{"formula": "amorphous 1:1:2 indium-gallium-zinc oxide", "case": "O atom (neighbours Ga at 1.79 Å (which has 4 O), Zn at 1.86 Å (4 O), Zn at 1.95 Å (3 O); 2.41 Å from the defect) at an O vacancy holding two H (charge 0; as two H on metals; the missing O was bonded to 1 In, 1 Ga and 2 Zn; nearest metals In at 1.9 Å, Zn at 2.4 Å, Zn at 2.4 Å, Ga at 2.7 Å and Zn at 3.4 Å)", "xc": "LAK on r2SCAN geometries", "remark": "such values missed their lab check; a learned potential made the glass; includes a lasting rearrangement of the glass", "¹⁷O NMR quadrupolar coupling parameter C_Q [MHz]": 5.01, "EFG asymmetry parameter η": 0.43}
{"formula": "amorphous InGaZnO4 (cooled at 270 K/ps)", "case": "O atom (bonded to 1 In, 1 Ga and 1 Zn; 2.68 Å from the defect) at an O vacancy holding two H (charge 0; as two H on metals; the missing O was bonded to 2 Ga and 1 Zn; nearest metals Zn at 1.8 Å, Ga at 2.0 Å, Ga at 2.2 Å, In at 3.6 Å and Zn at 3.7 Å)", "xc": "r²SCAN", "remark": "such values missed their lab check; a learned potential made the glass; includes a lasting rearrangement of the glass", "¹⁷O NMR quadrupolar coupling parameter C_Q [MHz]": 4.80, "EFG asymmetry parameter η": 0.83}
{"formula": "amorphous 2:2:1 indium-gallium-zinc oxide", "case": "O atom (bonded to 2 Ga and 1 Zn at 1.84 to 2.00 Å), defect-free, melt-quenched sample 3", "xc": "HSE06 on r2SCAN geometries", "remark": "such values missed their lab check; a learned potential made the glass", "¹⁷O NMR quadrupolar coupling parameter C_Q [MHz]": 4.30}
{"formula": "amorphous In-Ga oxide (In:Ga = 3:1)", "case": "O atom (bonded to 4 In at 2.12 to 2.31 Å), defect-free, quenched sample 4", "xc": "LAK on r2SCAN geometries", "remark": "such values missed their lab check; a learned potential made the glass", "¹⁷O NMR quadrupolar coupling parameter C_Q [MHz]": 2.08}
{"formula": "Ga₂O₃ in the amorphous phase", "case": "O atom (bonded to 3 Ga at 1.83 to 2.19 Å) (the lower in coupling of 2 such), defect-free, melt-quenched sample 3", "xc": "LAK on r2SCAN geometries", "remark": "such values missed their lab check; a learned potential made the glass", "¹⁷O NMR quadrupolar coupling parameter C_Q [MHz]": 4.11}
{"formula": "In₂O₃ in the amorphous phase", "case": "O atom (bonded to 4 In at 2.11 to 2.36 Å), defect-free, melt-quenched sample 4", "xc": "r2SCAN with semicore states", "remark": "such values missed their lab check; a learned potential made the glass", "¹⁷O NMR quadrupolar coupling parameter C_Q [MHz]": -1.85}
{"formula": "amorphous Ga-Zn oxide (Ga:Zn = 5:1)", "case": "O atom (bonded to 3 Ga; 2.61 Å from the defect) at an O vacancy holding one H (charge -1; as H on metal; the missing O was bonded to 2 Ga and 1 Zn; nearest metals Ga at 1.2 Å, Ga at 1.8 Å, Zn at 2.5 Å, Ga at 3.3 Å and Ga at 3.3 Å)", "xc": "HSE06 on r2SCAN geometries", "remark": "such values missed their lab check; a learned potential made the glass; metals trap two of the electrons, and in HSE06 such forms are almost never as stable as charge +1", "¹⁷O NMR quadrupolar coupling parameter C_Q [MHz]": 5.26}
{"formula": "amorphous 2:1:2 indium-gallium-zinc oxide", "case": "O atom (neighbours In at 2.09 Å (which has 6 O), In at 2.09 Å (4 O), In at 2.10 Å (6 O); 2.4 Å from the defect) at interstitial H (charge -1; as H on metal; nearest metals Ga at 1.7 Å, Ga at 1.8 Å, In at 2.7 Å, Zn at 3.0 Å and Ga at 3.3 Å)", "xc": "LAK on r2SCAN geometries", "remark": "such values missed their lab check; a learned potential made the glass; usually not the lowest form at this charge", "¹⁷O NMR quadrupolar coupling parameter C_Q [MHz]": 5.15, "EFG asymmetry parameter η": 0.55}
{"formula": "amorphous 4:1:1 indium-gallium-zinc oxide", "case": "O atom (bonded to 3 In; 3.45 Å from the defect) at an O vacancy holding one H (charge +1; as H on metal; the missing O was bonded to 3 In and 1 Ga; nearest metals In at 2.2 Å, In at 2.3 Å, Zn at 2.8 Å, In at 2.8 Å and Ga at 3.3 Å)", "xc": "LAK on r2SCAN geometries", "remark": "such values missed their lab check; a learned potential made the glass", "¹⁷O NMR quadrupolar coupling parameter C_Q [MHz]": 3.07}
{"formula": "indium zinc oxide (amorphous, 1 In per 3 Zn)", "case": "O atom (neighbours Zn at 1.84 Å (which has 3 O), Zn at 1.92 Å (4 O), Zn at 2.01 Å (4 O), Zn at 2.12 Å (5 O); 2.83 Å from the defect) at an O vacancy (charge +2; the missing O was bonded to 2 In and 1 Zn; nearest metals In at 2.3 Å, Zn at 2.3 Å, In at 2.7 Å, Zn at 2.8 Å and Zn at 2.9 Å)", "xc": "r²SCAN", "remark": "such values missed their lab check; a learned potential made the glass", "¹⁷O NMR quadrupolar coupling parameter C_Q [MHz]": 2.77, "EFG asymmetry parameter η": 0.14}
{"formula": "amorphous 1:3:2 indium-gallium-zinc oxide", "case": "O atom (bonded to 2 Ga and 2 Zn at 1.89 to 2.12 Å), defect-free, melt-quenched sample 3", "xc": "LAK on r2SCAN geometries", "remark": "such values missed their lab check; a learned potential made the glass", "¹⁷O NMR quadrupolar coupling parameter C_Q [MHz]": -3.46}
{"formula": "indium gallium oxide (amorphous, 1 In per 2 Ga)", "case": "O atom (bonded to 2 In and 2 Ga; 2.80 Å from the defect) at interstitial H (charge +1; as a hydroxyl; nearest metals Ga at 2.4 Å, Ga at 2.5 Å, In at 2.6 Å, In at 2.9 Å and In at 3.1 Å)", "xc": "HSE06 on r2SCAN geometries", "remark": "such values missed their lab check; a learned potential made the glass", "¹⁷O NMR quadrupolar coupling parameter C_Q [MHz]": -1.30}
{"formula": "indium zinc oxide (amorphous, 1 In per 5 Zn)", "case": "O atom (bonded to 1 In and 3 Zn; 2.81 Å from the defect) (the higher in coupling of 2 such) at an O vacancy holding one H (charge -1; as H on metal; the missing O was bonded to 1 In and 3 Zn; nearest metals Zn at 1.8 Å, Zn at 2.2 Å, In at 2.3 Å, Zn at 2.5 Å and Zn at 3.1 Å)", "xc": "LAK on r2SCAN geometries", "remark": "such values missed their lab check; a learned potential made the glass; it may ionize in a larger cell; metals trap two of the electrons, and in HSE06 such forms are almost never as stable as charge +1", "¹⁷O NMR quadrupolar coupling parameter C_Q [MHz]": -1.41}
{"formula": "amorphous In-Ga-Zn oxide (In:Ga:Zn = 5:1:6)", "case": "O atom (bonded to 4 Zn at 1.98 to 2.12 Å), defect-free, quenched sample 3", "xc": "r²SCAN", "remark": "such values missed their lab check; a learned potential made the glass", "¹⁷O NMR quadrupolar coupling parameter C_Q [MHz]": 3.70, "EFG asymmetry parameter η": 0.23}
{"formula": "amorphous 1:2:1 indium-gallium-zinc oxide", "case": "O atom (bonded to 1 In, 1 Ga and 1 Zn; 3.29 Å from the defect) at an O vacancy holding one H (charge -1; as H on metal; the missing O was bonded to 1 In, 1 Ga and 1 Zn; nearest metals Ga at 1.7 Å, In at 2.1 Å, Zn at 2.5 Å, Ga at 2.9 Å and Ga at 3.1 Å)", "xc": "r²SCAN", "remark": "such values missed their lab check; a learned potential made the glass; it may ionize in a larger cell; metals trap two of the electrons, and in HSE06 such forms are almost never as stable as charge +1", "¹⁷O NMR quadrupolar coupling parameter C_Q [MHz]": 5.42, "EFG asymmetry parameter η": 0.61}
{"formula": "amorphous In-Ga-Zn oxide (In:Ga:Zn = 4:2:3)", "case": "O atom (bonded to 2 In and 2 Ga at 1.92 to 2.33 Å), defect-free, quenched sample 4", "xc": "r2SCAN with semicore states", "remark": "such values missed their lab check; a learned potential made the glass", "¹⁷O NMR quadrupolar coupling parameter C_Q [MHz]": 1.93}
{"formula": "amorphous 2:1:1 indium-gallium-zinc oxide", "case": "O atom (bonded to 2 In and 2 Zn; 2.66 Å from the defect) at an O vacancy holding one H (charge +1; as H on metal; the missing O was bonded to 3 In and 1 Zn; nearest metals Zn at 1.9 Å, In at 2.2 Å, In at 2.4 Å, In at 2.6 Å and In at 3.5 Å)", "xc": "r²SCAN", "remark": "such values missed their lab check; a learned potential made the glass", "¹⁷O NMR quadrupolar coupling parameter C_Q [MHz]": -1.17, "EFG asymmetry parameter η": 0.51}
{"formula": "amorphous Ga-Zn oxide (Ga:Zn = 2:1)", "case": "O atom (bonded to 2 Ga and 1 Zn; 3.01 Å from the defect) at an O vacancy holding one H (charge -1; as H on metal; the missing O was bonded to 3 Ga; nearest metals Ga at 1.4 Å, Ga at 1.6 Å, Ga at 2.2 Å, Ga at 3.4 Å and Zn at 3.4 Å)", "xc": "r²SCAN", "remark": "such values missed their lab check; a learned potential made the glass; metals trap two of the electrons, and in HSE06 such forms are almost never as stable as charge +1", "¹⁷O NMR quadrupolar coupling parameter C_Q [MHz]": 5.72, "EFG asymmetry parameter η": 0.37}
{"formula": "amorphous In-Ga-Zn oxide (In:Ga:Zn = 3:1:2)", "case": "O atom (bonded to 3 In and 1 Zn at 2.14 to 2.21 Å), defect-free, quenched sample 1", "xc": "r2SCAN with semicore states", "remark": "such values missed their lab check; a learned potential made the glass", "¹⁷O NMR quadrupolar coupling parameter C_Q [MHz]": 3.49}
{"formula": "gallium zinc oxide (amorphous, 1 Ga per 5 Zn)", "case": "O atom (bonded to 4 Zn; 2.78 Å from the defect) at an O vacancy holding one H (charge -1; as H on metal; the missing O was bonded to 4 Zn; nearest metals Zn at 1.4 Å, Zn at 1.6 Å, Zn at 1.8 Å, Zn at 2.2 Å and Zn at 3.6 Å)", "xc": "LAK on r2SCAN geometries", "remark": "such values missed their lab check; a learned potential made the glass; metals trap two of the electrons, and in HSE06 such forms are almost never as stable as charge +1", "¹⁷O NMR quadrupolar coupling parameter C_Q [MHz]": -2.04}
{"formula": "amorphous 3:1:1 indium-gallium-zinc oxide", "case": "O atom (bonded to 2 In and 1 Ga; 3.20 Å from the defect) at interstitial H (charge -1; as H on metal; nearest metals In at 1.8 Å, Ga at 1.9 Å, In at 2.8 Å, In at 3.0 Å and In at 3.2 Å)", "xc": "LAK on r2SCAN geometries", "remark": "such values missed their lab check; a learned potential made the glass; usually not the lowest form at this charge", "¹⁷O NMR quadrupolar coupling parameter C_Q [MHz]": 3.65}
{"formula": "indium gallium oxide (amorphous, 1 In per 1 Ga)", "case": "O atom (bonded to 1 In and 2 Ga; 2.78 Å from the defect) at interstitial H (charge -1; as a hydroxyl; nearest metals Ga at 2.3 Å, In at 2.5 Å, In at 2.8 Å, In at 3.1 Å and In at 3.4 Å)", "xc": "HSE06 on r2SCAN geometries", "remark": "such values missed their lab check; a learned potential made the glass; metals trap two of the electrons, and in HSE06 such forms are almost never as stable as charge +1; includes a lasting rearrangement of the glass", "¹⁷O NMR quadrupolar coupling parameter C_Q [MHz]": 5.05}